Compound & System & Functional & Remark & Average Cl–Al bond length of added Cl bonded to 1 Al [Å] \\
\hline
initially clean α-Al2O3(0001) surface with 2.9 O atoms per nm² each replaced by 2 Cl & surface area of 1.37 nm² per cell & r2SCAN+rVV10 & a rebuilt layer, which a real surface needn't reach & 2.085 \\